First-principles data

Crystal, System, Theory, Remark, Result
low-density amorphous InGaZnO4 (5.53 g/cm³), "O atom (bonded to 2 Ga and 1 Zn; 2.49 Å from the defect) at an O vacancy (charge +2; the missing O was bonded to 2 Ga and 2 Zn; nearest metals Zn at 2.1 Å, Ga at 2.3 Å, Ga at 2.4 Å, Zn at 2.4 Å and Ga at 2.9 Å)", LAK on r2SCAN geometries, such values missed their lab check; a learned potential made the glass, oxygen-17 quadrupolar coupling C_Q 5.35 MHz
glassy In2O3, "O atom (bonded to 4 In; to 3 In without the defect; 3.66 Å from the defect) at an O vacancy holding one H (charge -1; as H on metal; the missing O was bonded to 3 In; nearest metals In at 2.1 Å, In at 2.4 Å, In at 2.5 Å, In at 3.2 Å and In at 3.6 Å)", r2SCAN meta-GGA, "such values missed their lab check; a learned potential made the glass; it may ionize in a larger cell; metals trap two of the electrons, and in HSE06 such forms are almost never as stable as charge +1; includes a lasting rearrangement of the glass", oxygen-17 quadrupolar coupling C_Q 2.18 MHz; η (EFG) 0.73
amorphous phase of In-Ga-Zn-O with 3:1:2 cation stoichiometry, "O atom (bonded to 4 In at 2.06 to 2.36 Å), melt-quench model no. 6, without defects", LAK on r2SCAN geometries, such values missed their lab check; a learned potential made the glass, oxygen-17 quadrupolar coupling C_Q 1.93 MHz
amorphous In-Ga-O with In:Ga = 1:1, "O atom (bonded to 1 In and 2 Ga; 3.03 Å from the defect) at an O vacancy holding one H (charge +1; as H on metal; the missing O was bonded to 3 In and 1 Ga; nearest metals Ga at 1.8 Å, In at 2.3 Å, In at 2.4 Å, Ga at 3.2 Å and In at 3.3 Å)", HSE06 on r2SCAN geometries, such values missed their lab check; a learned potential made the glass, oxygen-17 quadrupolar coupling C_Q 6.04 MHz
amorphous phase of In-Ga-Zn-O with 4:2:3 cation stoichiometry, "O atom (bonded to 3 In and 1 Zn; 2.85 Å from the defect) at interstitial H (charge +1; as a hydroxyl; nearest metals Zn at 2.3 Å, Zn at 2.4 Å, In at 2.7 Å, In at 2.8 Å and Ga at 2.9 Å)", r2SCAN meta-GGA, such values missed their lab check; a learned potential made the glass; the structure isn't a minimum in HSE06; includes a lasting rearrangement of the glass, oxygen-17 quadrupolar coupling C_Q -3.29 MHz; η (EFG) 0.60
amorphous phase of In-Ga-Zn-O with 2:2:1 cation stoichiometry, "O atom (bonded to 1 In, 2 Ga and 1 Zn; to 2 In and 2 Ga without the defect; 3.42 Å from the defect) at interstitial H (charge +1; as a hydroxyl; nearest metals Zn at 2.4 Å, Zn at 2.6 Å, In at 2.7 Å, In at 2.7 Å and In at 2.8 Å)", HSE06 on r2SCAN geometries, such values missed their lab check; a learned potential made the glass, oxygen-17 quadrupolar coupling C_Q 4.52 MHz
amorphous In-Ga oxide (In:Ga = 3:1), "O atom (bonded to 3 In; 3.67 Å from the defect) at interstitial H (charge -1; as a hydroxyl; nearest metals In at 2.5 Å, In at 2.5 Å, In at 2.8 Å, In at 3.0 Å and In at 3.1 Å)", HSE06 on r2SCAN geometries, "such values missed their lab check; a learned potential made the glass; it may ionize in a larger cell; metals trap two of the electrons, and in HSE06 such forms are almost never as stable as charge +1; includes a lasting rearrangement of the glass", oxygen-17 quadrupolar coupling C_Q 5.16 MHz
amorphous phase of In-Ga-Zn-O with 2:1:2 cation stoichiometry, "O atom (bonded to 2 In and 2 Zn; 3.42 Å from the defect) at interstitial H (charge -1; as a hydroxyl; nearest metals Zn at 2.6 Å, In at 2.7 Å, In at 2.7 Å, Zn at 2.9 Å and In at 2.9 Å)", HSE06 on r2SCAN geometries, "such values missed their lab check; a learned potential made the glass; it may ionize in a larger cell; metals trap two of the electrons, and in HSE06 such forms are almost never as stable as charge +1", oxygen-17 quadrupolar coupling C_Q 1.39 MHz
amorphous In-Ga-Zn oxide (In:Ga:Zn = 10:1:1), "O atom (of a hydroxyl; neighbours In at 2.19 Å (which has 6 O), In at 2.19 Å (7 O), In at 2.40 Å (6 O); H at 0.971 Å; 0.97 Å from the defect) at interstitial H (charge -1; as a hydroxyl; nearest metals Ga at 2.4 Å, In at 2.4 Å, Zn at 2.6 Å, In at 2.8 Å and In at 3.1 Å)", LAK on r2SCAN geometries, "such values missed their lab check; a learned potential made the glass; metals trap two of the electrons, and in HSE06 such forms are almost never as stable as charge +1; includes a lasting rearrangement of the glass", oxygen-17 quadrupolar coupling C_Q -6.68 MHz; η (EFG) 0.15
amorphous phase of In-Ga-Zn-O with 1:4:1 cation stoichiometry, "O atom (bonded to 2 In and 2 Ga; 2.77 Å from the defect) at interstitial H (charge -1; as H on metal; nearest metals Ga at 1.6 Å, Ga at 2.2 Å, Ga at 3.2 Å, Ga at 3.3 Å and In at 3.4 Å)", LAK on r2SCAN geometries, such values missed their lab check; a learned potential made the glass; usually not the lowest form at this charge; includes a lasting rearrangement of the glass, oxygen-17 quadrupolar coupling C_Q -1.73 MHz
amorphous In-Ga-O with In:Ga = 1:2, "O atom (bonded to 1 In and 2 Ga; 2.90 Å from the defect) at an O vacancy (charge 0; the missing O was bonded to 2 In and 2 Ga; nearest metals Ga at 1.8 Å, In at 1.8 Å, Ga at 2.2 Å, In at 2.8 Å and Ga at 3.5 Å)", LAK on r2SCAN geometries, such values missed their lab check; a learned potential made the glass; includes a lasting rearrangement of the glass, oxygen-17 quadrupolar coupling C_Q 4.95 MHz
amorphous phase of In-Ga-Zn-O with 1:1:2 cation stoichiometry, "O atom (bonded to 2 In and 2 Zn; to 1 In and 2 Zn without the defect; 3.06 Å from the defect) at an O vacancy holding one H (charge +1; as H on metal; the missing O was bonded to 2 In and 2 Zn; nearest metals In at 1.9 Å, Zn at 2.5 Å, In at 2.6 Å, Zn at 3.0 Å and Zn at 3.4 Å)", LAK on r2SCAN geometries, such values missed their lab check; a learned potential made the glass, oxygen-17 quadrupolar coupling C_Q 4.53 MHz